| Crystal | Space group | Theory | Calculated band gap [eV] |
|---|---|---|---|
| Bi₂₄B₂O₃₉ | P1, No. 1 | r2SCANh | 3.5 |